First-principles data

When CaY₃Pt₄Zn₂ (C2) is calculated with PET-OMAD-S (machine-learned potential), the lowest zone-center optical phonon frequency (negative if imaginary) is 72.68 1/cm.
We ran r2SCAN+D3(BJ) on InAl4GaN6 (Cm) and found that its harmonic mean of the directional hole effective masses is 0.693 m_e, its Γ-point frequency of the computational cell's topmost phonon branch is 776.8 1/cm and its formation energy referenced to the P31m phases of InGa₅N₆ and InAl₅N₆ is -4.761 meV per atom.
We ran optB88-vdW on CdSbBr (P2₁/m) and found that its lowest zone-center optical phonon frequency (negative if imaginary) is 28.43 1/cm.
When SnGe₂Pb₂ (Cm) is calculated with HSE06, the formation energy from the elements is 0.2 eV per atom.
When MgZn4SSe4 (I-4m2) (on the lattice of CdZn4SSe4) is calculated with PET-OMAD-S+D3(BJ) (machine-learned potential) (remark: without LO-TO splitting), the highest Γ-point phonon frequency is 347 1/cm.
When La2RuZn3 (R-3m) is calculated with SevenNet-0 (machine-learned potential) (remark: doubtful: it relaxed to a cell whose proportions differ from the given one's by over 8%), the stiffness matrix element C44 is 23.21 GPa and the polycrystalline Poisson's ratio ν (Hill average) is 0.428.
We ran PBEsol on Zr₆PtCu (Pm3̄) and found that its density of states within about 0.2 eV of the Fermi energy is 1.264 states/eV per atom.
When ScNi₂Si₂ (Fmmm) is calculated with LDA, the density of states within about 0.4 eV of the Fermi energy is 0.637 states/eV per atom.
When HgZn₂Se₃ (Cc) is calculated with r2SCAN, the electron effective mass m* is 0.08 m_e.
When Ti₃Co₂Cu (P4/mmm) is calculated with PBEsol, the volume is 13 Å³/atom.
We ran WC on TaTiCo (Ima2) (remark: doubtful: it includes the strain energy of another functional's geometry) and found that its formation energy referenced to the I4/mcm phases of Ta₂Co and Ti₂Co is 12.77 meV per atom.
When SrAu₂Si₂ (I4/mmm) is calculated with r2SCAN, the formation energy from the elements is -0.5 eV per atom.